crystal  case  method  highest harmonic vibrational frequency [cm⁻¹]
[Zr(C₄H₄O₆)(OH)(H₂O)₄]+ in aqueous media  distorted pentagonal bipyramidal, singlet, ligand bound by 1 alcohol O and 1 carboxyl O, protonated at alcohol O and carboxyl O; ligand, in any protonation state: L-tartrate  B3LYP-D4/C-PCM with no outer waters  3831
aqueous [Au(HSO4)(H2O)3]²⁺  square planar, singlet, ligand bound by 1 sulfuryl O, protonated at sulfuryl O; ligand, in any protonation state: sulfate  B3LYP-D4/C-PCM with no outer waters  3682
[Mn(C₂O₄)(H₂O)₄]+ in aqueous media  octahedral, quintet, ligand bound by 2 carboxyl O; ligand, in any protonation state: oxalate  B3LYP-D4/C-PCM with no outer waters  3824
water-solvated [Sn(C₂O₄)₂(H₂O)₂] complex  octahedral, singlet, ligand bound by 4 carboxyl O; ligand, in any protonation state: oxalate  B3LYP-D4/C-PCM with no outer waters  3746
water-solvated [Ta(C₉H₆NO)(OH)₄] complex  distorted octahedral, singlet, ligand bound by 1 phenolic O and 1 ring N; ligand, in any protonation state: 8-hydroxyquinolinate  B3LYP-D4/C-PCM with no outer waters  3835
aqueous [Ru(SO4)2(H2O)4]²⁻  octahedral, singlet, ligand bound by 2 sulfuryl O; ligand, in any protonation state: sulfate  B3LYP-D4/C-PCM with no outer waters  3786
[PdI(H₂O)₃]+ in aqueous media  square planar, S = 0  B3LYP-D4/C-PCM with no outer waters  3790
Ag(NO₃)₂(H₂O)₂⁻ (aq)  roughly seesaw, singlet, ligand bound by 2 O; ligand, in any protonation state: nitrate  B3LYP-D4/C-PCM with no outer waters  3805